Computed values

According to r2SCAN, Ti at the Σ13 (431)[$\bar{1}$11] STGB in bcc Mo (substitutional at a Mo site 2.9 Å from the GB plane, one solute per 1.01 nm²) (remark: this method missed its lab check) has a segregation energy relative to a substitutional site in bulk Mo (negative = favorable segregation) of 0.13 eV.